Relaxed structures from a DFT study of a Ge vacancy near the interface of SiO2 on Si0.75Ge0.25(001) strained to Si

They can include metastable forms and reference structures, such as a clean host or a free molecule. Learned potentials proposed many of the starting structures, and made any amorphous part.

A periodic cell (Ge19H6O69Si113, charge -1, net moment 1 μB), relaxed in r2SCAN:
207
Lattice="10.8886 0 0 0 10.8886 0 0.5327 0.1803 30.2467" pbc="T T T"
O 2.796 8.248 0.112
O 8.236 2.808 0.356
Si 1.651 7.141 0.557
Si 3.909 9.381 0.586
Si 1.259 1.365 0.712
Si 4.458 4.1 0.713
Si 7.489 7.39 0.824
Si 9.132 9.151 0.755
Si 7.163 1.706 0.964
Si 9.206 3.942 1.071
Si 2.807 5.431 1.784
Si 2.808 0.081 1.949
Si 5.567 8.251 1.868
Si 0.084 8.198 1.952
Si 8.273 10.885 2.11
Si 10.883 2.694 2.153
Si 7.97 5.588 2.341
Si 5.7 3.023 2.411
Si 4.331 6.678 3.151
Si 4.211 1.418 3.307
Si 1.524 4.078 3.289
Si 1.536 9.49 3.297
Si 9.683 6.811 3.371
Si 6.861 9.533 3.392
Si 9.649 1.274 3.492
Si 5.957 5.102 4.031
Si 2.968 8.071 4.598
Si 2.896 2.756 4.691
Ge 0.149 5.403 4.722
Si 8.314 8.182 4.708
Si 8.321 2.679 4.787
Ge 0.186 10.775 4.793
Ge 5.506 10.892 4.752
Si 4.42 4.107 5.876
Ge 6.923 6.625 5.879
Ge 1.555 1.365 6.112
Si 9.686 4.015 6.125
Ge 1.594 6.783 6.078
Si 4.195 9.435 6.09
Ge 6.958 1.339 6.157
Si 9.652 9.455 6.155
Si 5.569 2.747 7.446
Si 3.015 5.377 7.377
Si 8.315 5.399 7.424
Si 5.604 8.053 7.379
Si 0.16 2.685 7.511
Si 0.167 8.11 7.475
Si 2.886 10.823 7.477
Si 8.335 10.832 7.524
Si 4.231 1.35 8.791
Si 1.609 4.033 8.778
Si 6.982 4.043 8.821
Si 9.68 6.741 8.799
Si 4.247 6.776 8.821
Si 6.949 9.425 8.795
Si 1.512 9.476 8.837
Si 9.667 1.34 8.878
Si 2.924 2.694 10.202
Si 8.321 2.715 10.24
Ge 5.606 5.393 10.222
Ge 11.065 5.355 10.169
Si 2.89 8.149 10.205
Si 8.333 8.102 10.16
Ge 5.566 10.842 10.171
Ge 11.026 10.82 10.247
Ge 1.566 1.338 11.622
Ge 6.915 1.358 11.635
Si 4.25 4.027 11.633
Si 9.7 4.032 11.631
Ge 1.538 6.751 11.61
Ge 7.003 6.785 11.642
Si 9.619 9.429 11.589
Si 4.198 9.526 11.613
Si 5.581 8.197 12.944
Si 8.25 10.779 12.939
Si 11.066 2.683 12.992
Si 2.938 5.392 13.011
Si 8.37 5.392 13.038
Si 10.96 8.066 12.957
Si 5.559 2.733 13.102
Si 2.888 10.865 13.076
Si 9.631 1.253 14.201
Si 4.285 6.852 14.325
Si 1.438 9.403 14.268
Si 1.577 4.024 14.357
Si 7.001 4.095 14.444
Si 6.896 9.489 14.388
Si 4.202 1.383 14.515
Si 9.659 6.77 14.456
Si 10.906 10.714 15.55
Si 8.388 2.612 15.651
Si 2.815 8.122 15.659
Ge 11.11 5.381 15.765
Ge 5.787 5.698 15.799
Si 8.265 8.171 15.782
Si 3.036 2.939 15.903
Ge 5.597 10.884 15.868
O 1.059 0.834 16.319
Si 10.08 3.598 16.929
Si 4.222 4.567 17.045
Si 7.313 1.137 17.12
Si 1.821 6.541 17.09
Si 3.963 9.581 17.052
Si 9.417 9.716 17.052
Si 0.808 1.992 17.423
O 2.32 2.599 17.405
Ge 6.924 7.144 17.498
O 3.042 5.576 17.614
O 8.384 10.877 17.621
H 3.03 10.511 17.748
O 5.032 3.956 18.325
H 9.634 3.983 18.281
O 6.824 1.993 18.428
O 1.099 7.164 18.416
O 10.006 8.938 18.38
Si 5.309 8.534 18.601
O 11.206 1.258 18.781
Si 6.329 3.385 19.093
Si 10.636 7.653 19.149
O 7.555 4.455 19.165
O 9.581 6.409 19.215
Si 7.999 6.013 19.402
O 5.906 9.83 19.445
O 4.694 7.53 19.762
Si 10.92 1.256 20.365
O 5.845 3.094 20.595
O 11.051 8.145 20.636
O 9.329 1.197 20.731
Si 5.622 10.398 20.939
O 4.636 0.786 21.009
O 0.678 2.602 20.954
O 7.731 6.304 20.999
O 0.698 10.782 20.955
O 3.265 2.98 21.273
Si 4.524 7.668 21.374
Si 4.722 2.339 21.47
O 7.029 10.883 21.54
Si 10.928 9.444 21.593
O 1.595 4.962 21.698
Si 8.579 0.257 21.834
Si 1.793 3.346 21.844
O 3.012 7.266 21.778
O 4.913 9.196 21.776
O 9.347 9.72 21.842
O 5.484 6.664 22.188
Si 6.984 6.132 22.438
Si 2.298 6.086 22.627
O 6.935 4.589 22.946
O 5.227 2.511 22.999
O 0.773 9.181 22.999
O 8.689 0.962 23.274
O 1.55 2.81 23.35
O 3.405 5.282 23.49
O 7.649 7.03 23.616
O 1.251 6.711 23.676
Si 6.161 3.502 23.881
H 1.891 3.282 24.113
Si 0.616 8.103 24.19
O 9.957 7.84 24.483
Si 8.097 1.237 24.747
O 7.199 2.583 24.708
O 5.242 4.284 24.96
Si 3.902 5.18 25.02
Si 8.538 7.277 24.954
O 7.219 10.84 25.23
O 1.337 8.639 25.51
O 4.212 6.654 25.594
O 9.374 1.496 25.699
O 8.702 5.849 25.716
O 2.684 4.458 25.819
O 7.932 8.395 25.971
H 2.841 10.589 26.08
O 5.452 8.957 26.152
Si 6.926 9.635 26.287
O 0.792 2.718 26.411
Si 2.125 9.453 26.669
Si 4.571 7.729 26.761
Si 10.17 2.28 26.861
Si 2.007 3.603 27.022
O 9.355 3.65 27.19
Si 8.966 5.23 27.195
O 3.2 8.397 27.306
O 3.158 2.654 27.635
O 5.271 4.24 27.705
O 10.21 6.068 27.836
O 1.061 10.011 27.75
O 7.053 10.307 27.769
O 5.445 1.519 27.931
O 5.389 6.901 27.898
O 7.606 5.416 28.037
O 10.311 1.232 28.09
O 1.447 4.555 28.191
Si 4.623 2.864 28.293
Si 6.041 5.498 28.409
Si 6.17 0.338 28.793
Si 11.013 10.825 28.793
Si 11.338 5.608 28.917
O 1.381 6.817 29.444
O 9.923 9.802 29.42
O 5.063 10.254 29.471
H 7.851 7.203 29.643
O 7.047 1.103 29.909
O 4.562 3.079 29.897
O 0.993 0.437 30.047
H 2.395 2.496 30.02
O 5.848 5.349 30.011
O 10.531 4.925 30.125

A periodic cell (Ge19H6O69Si113), relaxed in r2SCAN:
207
Lattice="10.8886 0 0 0 10.8886 0 0.5327 0.1803 30.2467" pbc="T T T"
O 2.827 8.232 0.127
O 8.268 2.773 0.329
Si 1.719 7.088 0.56
Si 3.929 9.384 0.569
Si 1.285 1.381 0.707
Si 9.198 9.063 0.725
Si 4.662 4.087 0.814
Si 7.498 7.358 0.826
Si 7.271 1.576 0.895
Si 9.197 3.927 1.064
Si 2.908 5.396 1.812
Si 2.828 0.088 1.939
Si 5.59 8.283 1.858
Si 0.128 8.146 1.951
Si 10.895 2.704 2.143
Si 8.371 10.799 2.071
Si 7.94 5.581 2.377
Si 5.959 2.798 2.479
Si 4.289 6.796 3.173
Si 4.25 1.392 3.323
Si 1.534 4.09 3.276
Si 1.499 9.54 3.278
Si 9.629 1.28 3.449
Si 9.67 6.817 3.377
Si 6.879 9.557 3.378
Si 5.898 5.457 4.29
Si 8.027 2.636 4.501
Si 2.88 8.127 4.606
Si 2.928 2.786 4.658
Ge 0.114 5.387 4.704
Si 8.334 8.236 4.706
Ge 0.173 10.841 4.788
Ge 5.478 10.842 4.772
Si 9.489 4 5.939
Si 4.418 4.154 5.878
Ge 6.942 6.804 6.003
Ge 6.912 1.337 6.126
Ge 1.55 1.427 6.09
Ge 1.537 6.792 6.066
Si 4.124 9.448 6.105
Si 9.661 9.51 6.153
Si 10.929 2.721 7.397
Si 5.558 2.77 7.431
Si 2.978 5.417 7.367
Si 8.288 5.404 7.402
Si 5.538 8.135 7.441
Si 0.141 8.136 7.472
Si 2.841 10.87 7.476
Si 8.317 10.87 7.506
Si 1.52 4.058 8.706
Si 4.194 1.391 8.777
Si 6.953 4.068 8.814
Si 4.205 6.795 8.838
Si 9.648 6.762 8.779
Si 1.483 9.505 8.832
Si 6.917 9.494 8.805
Si 9.639 1.376 8.854
Si 8.293 8.127 10.14
Si 2.849 2.726 10.156
Si 8.296 2.741 10.228
Ge 5.573 5.41 10.22
Ge 11.034 5.386 10.153
Si 2.855 8.179 10.208
Ge 10.99 10.848 10.232
Ge 5.53 10.897 10.176
Ge 1.533 1.36 11.606
Ge 6.891 1.393 11.634
Si 4.194 4.044 11.605
Si 9.675 4.057 11.617
Ge 1.504 6.776 11.602
Ge 6.971 6.808 11.63
Si 9.583 9.45 11.573
Si 4.172 9.555 11.607
Si 10.924 8.088 12.947
Si 5.553 8.219 12.935
Si 8.217 10.797 12.93
Si 11.034 2.701 12.979
Si 2.905 5.413 12.997
Si 8.341 5.413 13.024
Si 5.514 2.755 13.085
Si 2.857 10.887 13.064
Si 9.604 1.267 14.192
Si 1.549 4.039 14.341
Si 4.26 6.868 14.313
Si 1.412 9.42 14.256
Si 6.967 4.112 14.424
Si 9.629 6.786 14.447
Si 6.868 9.504 14.383
Si 4.174 1.394 14.507
Si 10.88 10.727 15.543
Si 8.353 2.625 15.637
Si 2.792 8.138 15.645
Ge 11.081 5.388 15.75
Ge 5.762 5.712 15.786
Si 8.237 8.183 15.775
Si 3.01 2.954 15.888
Ge 5.564 10.89 15.866
O 1.036 0.846 16.306
Si 10.051 3.603 16.914
Si 4.199 4.576 17.032
Si 9.393 9.725 17.047
Si 7.283 1.145 17.111
Si 1.797 6.55 17.066
Si 3.941 9.58 17.061
Si 0.785 2 17.416
O 2.293 2.618 17.385
Ge 6.902 7.146 17.491
O 3.02 5.589 17.59
O 8.359 10.889 17.605
H 3.003 10.512 17.746
O 5.006 3.962 18.31
H 9.606 3.995 18.263
O 6.789 1.994 18.418
O 1.076 7.177 18.385
O 9.98 8.946 18.371
Si 5.289 8.524 18.613
O 11.202 1.269 18.778
Si 6.298 3.386 19.086
O 7.53 4.45 19.14
Si 10.616 7.655 19.132
O 9.563 6.409 19.185
Si 7.987 6.003 19.388
O 5.897 9.815 19.45
O 4.691 7.511 19.775
Si 10.922 1.24 20.365
O 5.818 3.103 20.589
O 11.046 8.13 20.617
O 9.329 1.166 20.719
O 0.705 10.762 20.937
O 4.654 0.772 21.022
O 0.673 2.58 20.973
O 7.735 6.277 20.987
Si 5.628 10.377 20.953
O 3.259 2.943 21.317
Si 4.535 7.642 21.392
Si 4.728 2.323 21.486
Si 10.943 9.423 21.583
O 7.042 10.846 21.552
Si 8.592 0.23 21.833
O 1.602 4.924 21.761
O 3.035 7.213 21.81
O 4.913 9.175 21.786
Si 1.786 3.305 21.884
O 9.366 9.696 21.854
O 5.509 6.65 22.205
Si 7.008 6.108 22.437
Si 2.325 6.044 22.677
O 5.259 2.491 23.007
O 6.953 4.572 22.962
O 0.809 9.148 22.976
O 8.72 0.946 23.267
O 1.529 2.75 23.381
O 3.423 5.233 23.55
O 7.709 7.005 23.596
O 1.297 6.692 23.73
Si 6.193 3.475 23.896
H 1.898 3.191 24.148
Si 0.661 8.1 24.194
O 10.004 7.841 24.504
Si 8.136 1.212 24.741
O 7.237 2.556 24.717
Si 8.586 7.25 24.938
O 5.282 4.234 25
Si 3.938 5.123 25.072
O 7.259 10.807 25.217
O 1.391 8.674 25.497
O 9.417 1.475 25.695
O 8.753 5.821 25.701
O 4.25 6.591 25.657
O 2.744 4.392 25.904
O 7.957 8.351 25.959
O 5.477 8.908 26.136
H 2.932 10.584 26.109
Si 6.951 9.591 26.252
O 0.859 2.651 26.478
Si 2.187 9.453 26.669
Si 4.607 7.695 26.788
Si 10.207 2.248 26.867
Si 2.051 3.557 27.106
O 9.412 3.633 27.19
Si 9.011 5.211 27.179
O 3.236 8.376 27.322
O 7.064 10.253 27.739
O 3.199 2.655 27.802
O 5.293 4.243 27.799
O 10.243 6.061 27.834
O 1.123 10.019 27.752
O 5.497 1.524 27.965
O 7.65 5.399 28.026
O 5.428 6.9 27.959
O 10.302 1.195 28.101
O 1.436 4.506 28.255
Si 4.69 2.857 28.399
Si 6.102 5.5 28.451
Si 6.205 0.291 28.758
Si 11.053 10.81 28.784
Si 11.345 5.597 28.934
O 9.992 9.753 29.413
O 1.418 6.785 29.466
O 5.072 10.248 29.453
H 7.856 7.149 29.656
O 7.153 0.987 29.858
O 1.025 0.461 30.035
O 4.748 3.042 30.028
H 2.459 2.537 30.066
O 5.98 5.342 30.072
O 10.491 4.983 30.159

A periodic cell (Ge19H6O69Si113, charge -4), relaxed in r2SCAN:
207
Lattice="10.8886 0 0 0 10.8886 0 0.5327 0.1803 30.2467" pbc="T T T"
O 2.799 8.241 0.105
O 8.35 2.714 0.262
Si 1.662 7.137 0.616
Si 4.423 4.156 0.735
Si 3.941 9.325 0.654
Si 1.321 1.325 0.78
Si 7.462 7.401 0.812
Si 9.144 9.137 0.81
Si 7.226 1.65 0.869
Si 9.442 3.804 0.882
Si 2.813 5.477 1.863
Si 2.865 0.066 2.02
Si 8.329 5.533 2.014
Si 0.12 8.237 2.004
Si 5.531 8.159 1.969
Si 8.25 10.866 2.146
Si 0.046 2.622 2.228
Si 5.751 2.942 2.228
Si 1.549 4.079 3.337
Si 4.329 6.601 3.343
Si 4.255 1.467 3.369
Si 9.716 6.827 3.394
Si 6.843 9.49 3.43
Si 1.505 9.564 3.384
Si 9.598 1.278 3.552
Si 6.966 4.436 3.648
Si 2.935 8.101 4.585
Si 8.302 2.811 4.766
Si 2.996 2.879 4.779
Ge 0.15 5.399 4.763
Si 8.181 8.02 4.758
Ge 5.519 10.895 4.795
Ge 0.112 10.795 4.872
Ge 6.605 6.256 5.741
Si 4.444 4.329 6.021
Ge 1.574 1.413 6.102
Ge 1.577 6.82 6.114
Si 4.171 9.432 6.116
Si 9.548 9.392 6.131
Ge 6.937 1.427 6.168
Si 9.685 4.029 6.196
Si 8.228 5.409 7.408
Si 5.588 8.008 7.358
Si 0.161 2.684 7.542
Si 5.505 2.794 7.489
Si 2.922 5.383 7.479
Si 10.986 8.119 7.487
Si 2.857 10.84 7.479
Si 8.278 10.833 7.501
Si 4.207 1.354 8.812
Si 9.606 6.732 8.795
Si 4.206 6.807 8.849
Si 6.877 9.416 8.77
Si 1.479 9.48 8.836
Si 9.638 1.321 8.871
Si 6.97 4.033 8.852
Si 1.539 4.051 8.852
Si 8.283 8.121 10.148
Si 2.9 2.706 10.222
Ge 5.576 5.401 10.229
Ge 10.977 5.367 10.2
Si 2.85 8.159 10.227
Ge 5.534 10.827 10.175
Si 8.299 2.692 10.257
Ge 10.997 10.82 10.256
Ge 1.538 1.347 11.635
Ge 6.867 1.348 11.636
Ge 1.488 6.756 11.618
Si 9.578 9.431 11.591
Si 4.162 9.536 11.633
Si 4.224 4.04 11.654
Si 9.651 4.025 11.659
Ge 6.971 6.801 11.652
Si 8.217 10.787 12.942
Si 11.044 2.696 13.007
Si 2.901 5.41 13.016
Si 10.918 8.074 12.968
Si 5.547 8.207 12.958
Si 5.54 2.738 13.111
Si 8.327 5.392 13.053
Si 2.86 10.878 13.094
Si 9.613 1.254 14.203
Si 4.25 6.856 14.322
Si 1.409 9.409 14.278
Si 1.565 4.034 14.372
Si 6.959 4.085 14.438
Si 6.873 9.496 14.401
Si 4.18 1.407 14.527
Si 9.622 6.777 14.465
Si 8.369 2.621 15.633
Si 10.889 10.725 15.555
Si 2.806 8.137 15.659
Ge 11.092 5.399 15.776
Ge 5.805 5.744 15.778
Si 8.25 8.186 15.8
Si 3.039 2.973 15.918
Ge 5.582 10.908 15.877
O 1.046 0.836 16.341
Si 10.055 3.607 16.924
Si 4.24 4.614 17.03
Si 7.311 1.161 17.118
Si 1.824 6.555 17.083
Si 3.964 9.586 17.063
Si 9.4 9.736 17.056
Si 0.798 2.017 17.414
O 2.307 2.623 17.422
Ge 6.928 7.186 17.536
O 3.043 5.596 17.631
O 8.378 10.905 17.65
H 3.039 10.506 17.789
O 5.039 4.001 18.335
H 9.608 3.971 18.284
O 6.846 2.039 18.434
O 1.12 7.194 18.424
O 10.013 8.972 18.397
Si 5.346 8.573 18.604
O 11.216 1.29 18.797
Si 6.34 3.43 19.085
Si 10.649 7.676 19.134
O 7.555 4.506 19.216
O 9.611 6.422 19.217
Si 8.012 6.076 19.394
O 5.889 9.892 19.476
O 4.742 7.571 19.79
Si 10.921 1.282 20.366
O 5.849 3.108 20.589
O 11.067 8.161 20.634
O 9.33 1.221 20.741
O 0.665 2.629 20.978
O 7.79 6.372 21.01
Si 5.625 10.435 20.97
O 0.692 10.81 20.976
O 4.625 0.811 21.073
O 3.264 3.013 21.255
Si 4.574 7.697 21.389
Si 4.724 2.379 21.468
Si 10.925 9.455 21.582
O 7.029 10.935 21.58
O 1.599 4.997 21.685
Si 8.59 0.273 21.838
Si 1.797 3.378 21.837
O 3.051 7.3 21.776
O 4.947 9.222 21.823
O 9.339 9.725 21.823
O 5.532 6.69 22.209
Si 7.04 6.156 22.427
Si 2.338 6.109 22.602
O 7.021 4.593 22.886
O 5.221 2.587 23
O 0.76 9.185 22.994
O 8.75 0.948 23.291
O 1.578 2.856 23.348
O 3.474 5.287 23.407
O 7.696 7.021 23.635
O 1.321 6.729 23.687
Si 6.228 3.541 23.841
H 2.022 3.277 24.093
Si 0.652 8.112 24.194
O 10.007 7.807 24.515
Si 8.115 1.227 24.746
O 7.231 2.583 24.663
O 5.371 4.4 24.91
Si 3.946 5.152 24.942
Si 8.573 7.268 24.978
O 7.204 10.836 25.184
O 1.38 8.689 25.49
O 2.786 4.224 25.597
O 4.082 6.617 25.591
O 9.362 1.482 25.734
O 8.723 5.854 25.758
O 7.953 8.413 25.949
O 5.444 8.889 26.018
H 2.842 10.639 26.121
Si 6.891 9.616 26.229
O 0.774 2.739 26.423
Si 4.548 7.708 26.709
Si 2.134 9.485 26.688
Si 10.167 2.276 26.897
Si 2.043 3.619 26.915
O 9.341 3.643 27.192
Si 8.96 5.224 27.246
O 3.223 8.429 27.291
O 3.109 2.675 27.663
O 5.245 4.221 27.678
O 6.953 10.274 27.702
O 1.613 4.868 27.818
O 5.402 6.886 27.808
O 1.046 10.002 27.752
O 10.169 6.066 27.924
O 5.373 1.501 27.958
O 7.577 5.384 28.04
O 10.332 1.222 28.106
Si 4.582 2.867 28.322
Si 6.007 5.486 28.391
Si 6.136 0.308 28.788
Si 0.56 5.587 28.831
Si 11.033 10.821 28.84
O 1.337 6.819 29.502
O 9.939 9.813 29.461
O 5.065 10.24 29.517
H 7.765 7.351 29.604
O 7.149 1.051 29.78
O 10.894 4.469 29.835
O 4.522 3.129 29.902
O 1.061 0.436 30.043
O 5.782 5.396 29.977
H 2.4 2.502 30.097

A periodic cell (Ge19H6O69Si113, charge -4), relaxed in r2SCAN:
207
Lattice="10.8886 0 0 0 10.8886 0 0.5327 0.1803 30.2467" pbc="T T T"
O 2.803 8.239 0.106
O 8.261 2.779 0.328
Si 1.658 7.14 0.599
Si 3.92 9.354 0.634
Si 4.412 4.085 0.693
Si 1.268 1.369 0.768
Si 7.504 7.415 0.822
Si 9.148 9.177 0.811
Si 7.165 1.693 0.94
Si 9.245 3.913 1.04
Si 2.822 5.434 1.815
Si 5.571 8.215 1.921
Si 2.815 0.064 1.981
Si 0.091 8.204 1.987
Si 8.264 0.024 2.151
Si 10.862 2.675 2.2
Si 5.676 3.004 2.317
Si 8.012 5.566 2.265
Si 4.428 6.574 3.22
Si 4.226 1.422 3.313
Si 1.528 4.071 3.305
Si 1.519 9.512 3.345
Si 9.675 6.8 3.385
Si 6.867 9.528 3.422
Si 9.509 1.416 3.584
Si 6.199 4.83 4.035
Si 3.002 8.059 4.594
Si 2.921 2.766 4.703
Ge 0.143 5.39 4.746
Si 8.313 8.166 4.737
Si 8.109 2.966 4.794
Ge 0.122 10.847 4.803
Ge 5.529 10.913 4.779
Si 4.481 4.09 5.891
Ge 6.923 6.586 5.904
Ge 1.572 1.375 6.122
Ge 1.62 6.777 6.084
Si 4.214 9.431 6.101
Ge 6.996 1.382 6.179
Si 9.683 4.006 6.174
Si 9.659 9.454 6.165
Si 3.05 5.36 7.378
Si 5.632 8.059 7.392
Si 0.179 2.689 7.531
Si 5.564 2.728 7.492
Si 8.346 5.421 7.47
Si 0.183 8.11 7.477
Si 2.899 10.812 7.484
Si 8.351 10.837 7.528
Si 4.232 1.337 8.822
Si 1.633 4.037 8.789
Si 7.002 4.04 8.834
Si 4.262 6.782 8.823
Si 9.703 6.763 8.834
Si 6.967 9.438 8.809
Si 1.532 9.468 8.842
Si 9.685 1.341 8.886
Si 2.924 2.687 10.212
Si 8.339 2.711 10.232
Ge 0.199 5.36 10.181
Ge 5.611 5.383 10.223
Si 2.904 8.144 10.196
Si 8.346 8.117 10.171
Ge 5.576 10.838 10.189
Ge 11.024 10.8 10.248
Ge 1.562 1.33 11.63
Si 4.255 4.013 11.636
Si 9.71 4.027 11.628
Ge 1.57 6.753 11.633
Ge 7.011 6.787 11.646
Si 9.623 9.422 11.615
Si 4.194 9.522 11.615
Ge 6.937 1.366 11.654
Si 5.566 8.191 12.936
Si 8.265 10.762 12.943
Si 11.05 2.68 12.986
Si 2.954 5.353 13.015
Si 8.378 5.373 13.027
Si 10.957 8.064 12.954
Si 5.541 2.733 13.102
Si 2.892 10.842 13.07
Si 9.634 1.243 14.204
Si 1.59 3.993 14.349
Si 4.281 6.837 14.316
Si 1.441 9.389 14.263
Si 7 4.079 14.43
Si 9.658 6.766 14.436
Si 6.894 9.477 14.372
Si 4.185 1.388 14.499
Si 10.888 10.681 15.523
Si 8.385 2.598 15.632
Si 2.812 8.106 15.642
Ge 11.104 5.357 15.733
Si 8.27 8.164 15.743
Ge 5.773 5.67 15.774
Ge 5.58 10.874 15.839
Si 3.032 2.92 15.886
O 1.048 0.777 16.335
Si 10.077 3.579 16.907
Si 4.208 4.553 17.022
Si 3.96 9.564 17.036
Si 9.402 9.702 17.022
Si 7.302 1.118 17.088
Si 1.811 6.518 17.059
Si 0.802 1.973 17.389
O 2.317 2.569 17.405
Ge 6.921 7.125 17.459
O 3.033 5.561 17.615
O 8.365 10.856 17.617
H 3.042 10.473 17.783
O 5.014 3.947 18.324
H 9.649 3.951 18.273
O 6.817 1.974 18.416
O 1.091 7.146 18.401
O 9.983 8.927 18.375
Si 5.322 8.511 18.561
O 11.206 1.268 18.782
Si 6.32 3.369 19.061
Si 10.622 7.634 19.112
O 7.547 4.435 19.176
O 9.574 6.388 19.212
Si 7.981 6.007 19.359
O 5.915 9.802 19.444
O 4.708 7.518 19.753
Si 10.903 1.246 20.346
O 5.836 3.072 20.574
O 11.039 8.123 20.615
O 9.312 1.183 20.722
Si 5.614 10.38 20.919
O 0.674 10.77 20.947
O 4.62 0.765 21
O 0.646 2.579 20.987
O 7.725 6.305 20.976
O 3.247 2.958 21.25
Si 4.711 2.323 21.437
Si 4.531 7.659 21.35
Si 10.907 9.42 21.559
O 7.009 10.88 21.551
O 1.582 4.949 21.677
Si 8.566 0.238 21.818
Si 1.783 3.332 21.833
O 3.012 7.258 21.752
O 4.904 9.186 21.774
O 9.325 9.696 21.822
O 5.483 6.663 22.191
Si 6.987 6.121 22.405
Si 2.298 6.077 22.59
O 6.94 4.572 22.905
O 5.206 2.506 22.973
O 0.751 9.162 22.972
O 8.699 0.93 23.267
O 1.569 2.821 23.354
O 3.416 5.267 23.434
O 7.66 7 23.6
O 1.265 6.7 23.658
Si 6.16 3.492 23.839
H 1.935 3.303 24.1
Si 0.617 8.09 24.169
O 9.964 7.81 24.477
Si 8.092 1.221 24.73
O 7.191 2.565 24.665
O 5.257 4.294 24.916
Si 8.538 7.255 24.942
Si 3.902 5.166 24.967
O 7.207 10.827 25.21
O 4.173 6.644 25.548
O 1.344 8.644 25.477
O 9.359 1.497 25.688
O 2.685 4.409 25.728
O 8.703 5.838 25.716
O 7.926 8.387 25.937
O 5.441 8.928 26.1
H 2.835 10.583 26.082
Si 6.909 9.617 26.266
O 0.777 2.724 26.39
Si 4.559 7.705 26.723
Si 2.114 9.444 26.663
Si 10.163 2.275 26.857
Si 2.012 3.601 26.973
O 9.348 3.645 27.177
Si 8.974 5.229 27.206
O 3.194 8.379 27.276
O 3.156 2.64 27.569
O 5.297 4.198 27.65
O 1.036 9.99 27.727
O 7.024 10.275 27.742
O 10.224 6.067 27.823
O 5.388 6.862 27.828
O 5.413 1.472 27.911
O 7.606 5.411 28.029
O 10.314 1.217 28.065
O 1.506 4.625 28.094
Si 4.615 2.839 28.257
Si 6.033 5.466 28.384
Si 6.162 0.312 28.797
Si 11.032 10.831 28.805
Si 11.372 5.604 28.901
O 1.38 6.814 29.466
O 9.949 9.835 29.46
O 5.082 10.226 29.499
H 7.821 7.308 29.622
O 7.088 1.101 29.84
O 4.515 3.083 29.838
O 1.078 0.482 29.978
O 10.59 4.802 30.034
O 5.804 5.335 29.967
H 2.381 2.569 30.127
